DFT results

orthorhombic NbRhTe4 (#31) by r2SCAN+rVV10 → DOS(EF) 0.14 per eV per atom
CaAuBi2 (P4/nmm) by r2SCAN+rVV10 → DOS(EF) 0.44 per eV per atom
orthorhombic CaYZn4 (#71) by DFT-r2SCAN → DOS(EF) 0.48 per eV per atom
monoclinic MnCrS4 (#10) by r2SCAN+rVV10 → DOS(EF) 0.35 per eV per atom
orthorhombic Ca2Mg3Pd4 (#64) by DFT-r2SCAN → DOS(EF) 0.33 per eV per atom
rhombohedral Sc3Ru4In (#166) by DFT-r2SCAN → DOS(EF) 0.74 per eV per atom
cubic Mg3SnN (#221) by DFT-r2SCAN → DOS(EF) 0.58 per eV per atom
monoclinic Y5Ga3 (#12) by DFT-r2SCAN → DOS(EF) 0.67 per eV per atom
orthorhombic BaCuAl (#62) by DFT-r2SCAN → DOS(EF) 0.42 per eV per atom
orthorhombic Ba4RhGa3 (#25) by DFT-r2SCAN → DOS(EF) 0.76 per eV per atom
monoclinic Ca2Mg3Pt2Ga (#8) by DFT-r2SCAN → DOS(EF) 0.50 per eV per atom
hexagonal BaAgBi (#194) by r2SCAN+rVV10 → DOS(EF) 0.004 per eV per atom
trigonal RhPt7Cu4 (#164) by DFT-r2SCAN → DOS(EF) 0.91 per eV per atom
Ni3Rh2Se8 (C2/m) by DFT-r2SCAN → DOS(EF) 0.39 per eV per atom
orthorhombic TiPdCu (#62) by DFT-r2SCAN → DOS(EF) 0.44 per eV per atom
orthorhombic Sr3In7Ga2 (#65) by DFT-r2SCAN → DOS(EF) 0.42 per eV per atom